1. Mg2SiO4 (100) (olivine structure) with a Pt (001) overlayer: r2SCAN+rVV10 spacing 2.08 Å
2. orthorhombic MoO3 (100) on tetragonal CuInSe2 (110): r2SCAN+rVV10 work of separation 0.401 J/m², shortest distance across 1.96 Å, interface dipole 1.34 eV
3. Pt deposited on a-ZrO2: r2SCAN with HSE06 band edges (remark: a learned potential made the glass; doubtful) hole barrier 2.82 eV
4. trigonal BaSb2O6 (10-11) on anosovite-type Ta3N5 (001): r2SCAN+rVV10 work of separation 2.19 J/m², shortest distance across 2.00 Å, interface dipole 0.639 eV
5. Be2Ni2RuTm (#65), (041) face, spin polarisation off: r²SCAN work function 4.13 eV
6. cubic AlAs (100)/monoclinic Al2O3 (100) stack: r2SCAN+rVV10 with HSE06 band edges valence offset (film less substrate) 3.79 eV, conduction offset (film less substrate) -0.872 eV
7. vertical WS2/WSeS heterostructure of monolayers: r2SCAN+rVV10 binding energy 17.8 meV/Å², spacing 3.40 Å, interface dipole -0.00569 eV
8. ZnMnO2 (Pmc21): HSE calculated least direct gap 2.25 eV